Compound; Space group; Case; Method; Result
Hf2V3Ag; No. 166; -; DFT-PBEsol; average volume per atom 16 Å³/atom
V5Pb; No. 65; -; PET-OMat-S (machine-learned potential); B0 150 GPa
In3Ge2Bi2; No. 12; -; DFT (LDA); DOS near EF (about ±0.2 eV) 0.395 states/eV per atom
In4GaP4Sb; No. 44; at 4.5 GPa; DFT-PBEsol; minimum optical phonon frequency ω_min at the Γ point (imaginary modes negative) 22.31 cm-1
PtAg; No. 194; -; DFT-HSE06; "DOS near EF (about ±0.2 eV) 0.325 states/eV per atom; ⟨vF⟩ 10.37 10⁵ m/s"
Cd6S5Se; No. 156; -; PET-MAD-S 1.6 (machine-learned potential); "elastic stiffness c44 12.53 GPa; polycrystalline Poisson's ratio ν (Hill average) 0.384; speed of sound (longitudinal, polycrystalline) 3.999 km s⁻¹; S-wave velocity of the polycrystalline material 1.733 km s⁻¹; Debye temperature (elastic) 197.0 K"
CaMgTe2; No. 166; -2.4% biaxial strain in the (0001) plane; TASK; calculated Eg (direct) 3.795 eV
InAl5Sb6; No. 156; -; PET-OMat-S (machine-learned potential); formation energy from the elements -0.1 eV/atom